Simulation summary

Q: What does DFT-r2SCAN give for TiBi2FeO6 (space group R3, #146)?
A: The formation energy is -1.89 eV/atom.

Q: What does DFT-r2SCAN give for Fe3Pt4In (space group Pmmm, #47)?
A: The formation energy is -0.35 eV/atom.

Q: What does DFT-PBEsol give for AuAsSe (space group P2_1/m, #11)?
A: The formation energy is 0.01 eV/atom.

Task: estimate the DFT-HSE06 result for Na2LaScTe4 (space group P2/m, #10).
Answer: formation energy -1.48 eV/atom

Task: estimate the r2SCAN+rVV10 result for Hf8Cr (space group I4/mmm, #139).
Answer: formation energy 0.23 eV/atom

Task: estimate the DFT (LDA) result for ZrNb2WSe8 (space group Pmm2, #25) (remark: doubtful: it includes the strain energy of another functional's geometry).
Answer: formation energy -0.84 eV/atom

Q: What does PET-OMAD-S (machine-learned potential) give for ordered In0.5Al1.5NP (space group Cmm2, #35)?
A: The formation energy is -0.56 eV/atom.

Task: estimate the DFT-PBEsol result for Pd2InTe (space group P-6m2, #187).
Answer: formation energy -0.44 eV/atom

Task: estimate the SevenNet-0 (machine-learned potential) result for Cu2ZnZrSe4 (space group I-42m, #121).
Answer: formation energy -0.62 eV/atom

Task: estimate the PET-OMat-S (machine-learned potential) result for ZnCN2 (space group P6_3/mmc, #194).
Answer: formation energy -0.08 eV/atom

Task: estimate the BEEF-vdW result for SrBi4O6Br2 (space group I4/mmm, #139).
Answer: formation energy -1.52 eV/atom

Q: What does DFT (LDA) give for Ni2AuSn (space group Amm2, #38) (remark: doubtful: it includes the strain energy of another functional's geometry)?
A: The formation energy is -0.05 eV/atom.